transition-state theory on rev-vdW-DF2//r2SCAN+rVV10 (no better than guessing on published processes) run on bare W(110) vs. a-InGaZnO4 (6.9 OH/nm²), initial uptake of tetrakis(dimethylamido)hafnium after the inhibitor (dimethylamino)trimethylsilane (100 Pa; a layer with a one-molecule gap in each cell wherever it stays), precursor at 10 Pa (remark: this method missed its lab check on sticking probabilities; first steps on ideal surfaces, not a film's selectivity; one patch of a glass that a learned potential made; the slab has a lower form; this approach missed its lab check on selectivity; uptake on InGaZnO4 may be too low; uptake on W(110) may be too high) finished: log10 of the uptake rate on W(110) over that on InGaZnO4 (150 °C) = 18.2, log10 of the uptake rate on W(110) over that on InGaZnO4 (250 °C) = 16.7, log10 of the uptake rate on W(110) over that on InGaZnO4 (350 °C) = 15.7